Computed values

Formula	Case	Theory	Fermi-referenced Pt 4f7/2 XPS binding energy calibrated to a single measured peak [eV]	Binding energy offset of the platinum 4f7/2 photoemission peak from the substrate's own peak [eV]
Pt(111)-(2×2) with 0.25 ML of O in fcc sites	surface Pt atom (bonded to O and 9 Pt; 1.1 Å below the surface's top heavy atom; one of 12 alike)	RPBE ΔSCF on r2SCAN+rVV10 geometries	71.37	0.30